| formula | case | functional | remark | result |
|---|---|---|---|---|
| amorphous In-Zn oxide (In:Zn = 5:1) | In atom (bonded to 5 O at 2.07 to 2.30 Å), defect-free, quenched sample 7 | r2SCAN with semicore states | such values missed their lab check, which had only other elements; a learned potential made the glass | ¹¹⁵In NMR quadrupolar coupling parameter C_Q -287 MHz |
| a-InZnO (In:Zn = 2:1) | In atom (bonded to 6 O at 2.14 to 2.25 Å), non-defective cell, melt-quench realization 7 | LAK on r2SCAN geometries | such values missed their lab check, which had only other elements; a learned potential made the glass | ¹¹⁵In NMR quadrupolar coupling parameter C_Q 142 MHz |
| a-InGaO (In:Ga = 2:1) | In atom (bonded to 6 O; 2.76 Å from the defect) at interstitial H (charge +1; as a hydroxyl; nearest metals In at 2.6 Å, Ga at 2.6 Å, In at 2.7 Å, In at 2.8 Å and In at 3.5 Å) | r2SCAN | such values missed their lab check, which had only other elements; a learned potential made the glass | ¹¹⁵In NMR quadrupolar coupling parameter C_Q 193 MHz; asymmetry parameter of the nuclear quadrupole interaction 0.46 |
| a-InGaZnO (In:Ga:Zn = 10:1:1) | In atom (bonded to 6 O; 3.81 Å from the defect) at an O vacancy (charge +2; the missing O was bonded to 2 In and 1 Zn; nearest metals Zn at 1.9 Å, In at 2.2 Å, In at 2.3 Å, In at 3.2 Å and In at 3.5 Å) | LAK on r2SCAN geometries | such values missed their lab check, which had only other elements; a learned potential made the glass | ¹¹⁵In NMR quadrupolar coupling parameter C_Q 197 MHz |
| a-InGaZnO (In:Ga:Zn = 3:2:1) | In atom (bonded to 6 O; 3.46 Å from the defect) at an O vacancy with two H 2.1 and 4.1 Å away (charge +2; as one H on metal and a hydroxyl; the missing O was bonded to 1 In and 2 Ga; the metals nearest to the vacant site are Ga at 2.4 Å, In at 2.5 Å, Ga at 2.6 Å, In at 3.2 Å and In at 3.3 Å) | r2SCAN | such values missed their lab check, which had only other elements; a learned potential made the glass | ¹¹⁵In NMR quadrupolar coupling parameter C_Q -310 MHz; asymmetry parameter of the nuclear quadrupole interaction 0.40 |
| a-InZnO (In:Zn = 1:5) | In atom (bonded to 5 O at 2.10 to 2.21 Å), non-defective cell, melt-quench realization 4 | LAK on r2SCAN geometries | such values missed their lab check, which had only other elements; a learned potential made the glass | ¹¹⁵In NMR quadrupolar coupling parameter C_Q 259 MHz |
| amorphous In-Ga oxide (In:Ga = 3:1) | In atom (bonded to 5 O; 3.26 Å from the defect) at an O vacancy (charge 0; the missing O was bonded to 4 In; nearest metals In at 1.7 Å, In at 2.2 Å, In at 2.4 Å, In at 2.8 Å and In at 3.3 Å) | HSE06 on r2SCAN geometries | such values missed their lab check, which had only other elements; a learned potential made the glass; it may ionize in a larger cell | ¹¹⁵In NMR quadrupolar coupling parameter C_Q 172 MHz |
| amorphous In2O3 | In atom (bonded to 6 O at 2.01 to 2.48 Å), defect-free, quenched sample 7 | LAK on r2SCAN geometries | such values missed their lab check, which had only other elements; a learned potential made the glass | ¹¹⁵In NMR quadrupolar coupling parameter C_Q -190 MHz |
| amorphous In-Ga-Zn oxide (In:Ga:Zn = 2:1:3) | In atom (bonded to 5 O; 3.44 Å from the defect) at interstitial H (charge -1; as H on metal; nearest metals Ga at 1.6 Å, Zn at 1.9 Å, Zn at 3.1 Å, In at 3.2 Å and In at 3.3 Å) | LAK on r2SCAN geometries | such values missed their lab check, which had only other elements; a learned potential made the glass; usually not the lowest form at this charge; includes a lasting rearrangement of the glass | ¹¹⁵In NMR quadrupolar coupling parameter C_Q 167 MHz |
| amorphous In-Ga-Zn oxide (In:Ga:Zn = 2:1:1) | In atom (bonded to 7 O; to 6 O without the defect; 2.98 Å from the defect) at an O vacancy with one H 2.1 Å away (charge -1; as H on metal; the missing O was bonded to 2 Ga and 1 Zn; the metals nearest to the vacant site are Ga at 1.6 Å, Zn at 1.9 Å, Ga at 1.9 Å, Ga at 2.7 Å and Zn at 3.4 Å) | r2SCAN | such values missed their lab check, which had only other elements; a learned potential made the glass; it may ionize in a larger cell; metals trap two of the electrons, and in HSE06 such forms are almost never as stable as charge +1 | ¹¹⁵In NMR quadrupolar coupling parameter C_Q -190 MHz; asymmetry parameter of the nuclear quadrupole interaction 0.62 |
| amorphous In-Ga-Zn oxide (In:Ga:Zn = 5:1:3) | In atom (bonded to 5 O and 1 H; to 6 O without the defect; 1.93 Å from the defect) at interstitial H (charge -1; as H on metal; nearest metals In at 1.8 Å, In at 1.9 Å, Zn at 2.8 Å, Ga at 2.9 Å and Zn at 3.2 Å) | HSE06 on r2SCAN geometries | such values missed their lab check, which had only other elements; a learned potential made the glass; usually not the lowest form at this charge | ¹¹⁵In NMR quadrupolar coupling parameter C_Q 176 MHz |
| a-InZnO (In:Zn = 1:2) | In atom (bonded to 5 O at 2.03 to 2.28 Å), non-defective cell, melt-quench realization 4 | r2SCAN with semicore states | such values missed their lab check, which had only other elements; a learned potential made the glass | ¹¹⁵In NMR quadrupolar coupling parameter C_Q 114 MHz |
| a-InGaZnO (In:Ga:Zn = 4:1:1) | In atom (bonded to 4 O at 2.05 to 2.11 Å), non-defective cell, melt-quench realization 7 | LAK on r2SCAN geometries | such values missed their lab check, which had only other elements; a learned potential made the glass | ¹¹⁵In NMR quadrupolar coupling parameter C_Q -215 MHz |
| a-InGaZnO (In:Ga:Zn = 3:1:1) | In atom (bonded to 6 O; to 5 O without the defect; 3.64 Å from the defect) at interstitial H (charge -1; as H on metal; nearest metals In at 1.8 Å, In at 2.2 Å, In at 2.8 Å, Ga at 3.6 Å and In at 3.6 Å) | LAK on r2SCAN geometries | such values missed their lab check, which had only other elements; a learned potential made the glass; the structure isn't a minimum in HSE06; usually not the lowest form at this charge; includes a lasting rearrangement of the glass | ¹¹⁵In NMR quadrupolar coupling parameter C_Q -246 MHz |
| a-InGaZnO (In:Ga:Zn = 5:1:6) | In atom (bonded to 5 O; 2.76 Å from the defect) at an O vacancy holding two H (charge +2; as one H on metal and a hydroxyl; the missing O was bonded to 1 In and 2 Zn; nearest metals Zn at 1.9 Å, Zn at 2.0 Å, In at 2.2 Å, Zn at 2.7 Å and Zn at 3.1 Å) | LAK on r2SCAN geometries | such values missed their lab check, which had only other elements; a learned potential made the glass | ¹¹⁵In NMR quadrupolar coupling parameter C_Q -170 MHz |
| a-InZnO (In:Zn = 1:1) | In atom (bonded to 6 O at 2.10 to 2.39 Å), non-defective cell, melt-quench realization 6 | LAK on r2SCAN geometries | such values missed their lab check, which had only other elements; a learned potential made the glass; the sign means little, as η is near 1 | ¹¹⁵In NMR quadrupolar coupling parameter C_Q 171 MHz |